First-principles data

At the r²SCAN+U+rVV10 level, monoclinic MnCl2·2H2O in C2/m shows an average Bader volume of Mn of 10.7 Å³, an average Bader volume of O of 17.9 Å³, an average Bader volume of H of 2.1 Å³ and an average Bader volume of Cl of 29.5 Å³.
According to r2SCAN, rhombohedral Zr2V3Mo in R-3m has an average Bader volume of Zr of 16.0 Å³, an average Bader volume of V of 15.6 Å³ and an average Bader volume of Mo of 23.1 Å³.
At the r2SCAN level, Na3Mg2P5O16 in P2/c shows an average Bader volume of Na of 9.0 Å³, an average Bader volume of Mg of 4.7 Å³, an average Bader volume of P of 2.8 Å³ and an average Bader volume of O of 16.4 Å³.
According to r2SCAN, orthorhombic Ba3Ni4Ge4 in Immm has an average Bader volume of Ba of 25.4 Å³, an average Bader volume of Ni of 17.7 Å³ and an average Bader volume of Ge of 22.9 Å³.
At the r2SCAN level, tetragonal Hf4MnRu3 in P4/mmm shows an average Bader volume of Hf of 13.2 Å³, an average Bader volume of Mn of 17.1 Å³ and an average Bader volume of Ru of 20.8 Å³.
According to r²SCAN+rVV10, orthorhombic K2InI3 in Immm has an average Bader volume of K of 22.7 Å³, an average Bader volume of In of 33.3 Å³ and an average Bader volume of I of 58.6 Å³.
According to r²SCAN+rVV10, triclinic HgIn2ThBr6 in P1 has an average Bader volume of Hg of 32.3 Å³, an average Bader volume of In of 26.8 Å³, an average Bader volume of Th of 21.2 Å³ and an average Bader volume of Br of 37.5 Å³.
At the r2SCAN level, hexagonal Zr6MnP2 in P-62m shows an average Bader volume of Zr of 17.0 Å³, an average Bader volume of Mn of 21.4 Å³ and an average Bader volume of P of 23.9 Å³.